Computed values

* hydroxylated anatase TiO2 (001) facet with 4.7 singly coordinated OH groups per nm², Ti atom (in C8H19O3Ti; bonded to 3 O, and to 2 O of the surface) of the adsorbed product of the step O-Ti(OtBu)3* + H2O → O-Ti(OH)(OtBu)2* + tBuOH (earlier: Ti(OtBu)4 binds at O-H and loses OtBu as tBuOH), coverage 0.78 per nm²: HSE06 ΔSCF on r2SCAN+rVV10 geometries (remark: not checked against measurements; the real surface's full reconstruction is left out; the product may have lower forms; less sure for a transition metal in a compound) core-level Ti 2p3/2 binding-energy shift (relative to Ti bonded to 4 O in gaseous Ti(OtBu)4) 0.79 eV
* clean TiN(100) surface, surface Ti atom (bonded to 5 N, and to N of the adsorbate; level with the adsorbate-free surface's top heavy atom; one of 2 alike) beside the adsorbed product of the step N2H4 → NHNH2* + H* (N2H4 dissociates at a bond to H), coverage 0.86 per nm²: PBEsol ΔSCF on r2SCAN+rVV10 geometries (remark: its lab check passed, but had no case like this; the program warned about the relaxation's electronic state; the product may have lower forms) ΔBE(Ti 2p3/2) vs. the substrate peak 0.21 eV